First-principles data

## GeBi₃SbTe₇ (P3m1)
HSE06@PBE results
remark: doubtful: the step to a band edge, which was taken from another method's bands, may not hold here
calculated band-gap energy: 0.53 eV